DFT results

MN15 gives ordered AlAs<sub>0.8</sub>Sb<sub>0.2</sub> (Imm2, #44) a calculated smallest direct gap of 2.827 eV.